Crystal & System & Method & Remark & Result \\
\hline
N on O's site near the interface of amorphous SiO2 on amorphous InGaZnO4 & 3.0 Å into the amorphous InGaZnO4 from interface 1 & DFT (r2SCAN) & one site in one model; one charge is only metastable; the glass itself may hold the carrier; includes a wider rearrangement of the stack; an unsure charge correction; the same calculation in HSE06 missed its lab check & transition level above valence band of amorphous InGaZnO4 (+5/+4) 2.35 eV \\
near-interface N_O plus H in an a-Al2O3/a-InGaZnO4 stack & 0.2 Å into the amorphous InGaZnO4 from interface 1 & hybrid DFT (HSE06) & one site in one model; the glass itself may hold the carrier; the passivant doesn't stay bonded at the defect; includes a wider rearrangement of the stack; its depth differs with its charge; this method missed its lab check & transition level above valence band of amorphous InGaZnO4 (+5/0) 2.05 eV \\
C on O's site with added H near the interface of amorphous HfO2 on amorphous InGaZnO4 & 1.0 Å into the amorphous InGaZnO4 from interface 2 & TASK & one site in one model; the passivant doesn't stay bonded at the defect; includes a wider rearrangement of the stack; an unsure charge correction; the same calculation in HSE06 missed its lab check & transition level above valence band of amorphous InGaZnO4 (+7/+5) 1.20 eV \\